Simulation summary

optB88-vdW//rev-vdW-DF2 run on elementary step H2* → 2H* on Mo(110) with a F precoverage of 7.1 × 10¹⁴ atoms/cm², surface cell area 1.12 nm² (remark: the same calculation in rev-vdW-DF2 missed its lab check on clean surfaces' barriers; the layer rearranges into a higher form than its reference, and a lower one may exist; the saddle has no imaginary mode on a rigid slab; the saddle is mainly another motion than the bond's breaking) finished: activation barrier from the adsorbed reactant = 0.07 eV